With B3PW91, we obtain for orthorhombic Al$_{2}$GaN$_{4}$Sc (Cmmm, no. 65) (+1% (100) biaxial strain) a theoretical smallest direct gap of 3.911 eV.
With PBEsol, we obtain for BaAg3Pb (I4mm) (remark: without LO-TO splitting) a highest zone-center phonon of 149 cm⁻¹.
Calculations on monoclinic Cs$_{2}$F$_{6}$KNa$_{3}$ (C2, no. 5) with r2SCAN yield a static dielectric constant of 7.2.
With r2SCAN, we obtain for tetragonal PPdSr (I4$_{1}$md, no. 109) (-1.5% [100] uniaxial strain) a theoretical band gap of 0.00 eV.